{"compound": "Ga3In2P4Sb", "space_group": "Cm", "method": "SevenNet-0 (machine-learned potential)", "remark": "without LO-TO splitting", "highest optical phonon frequency at Γ [cm-1]": 338}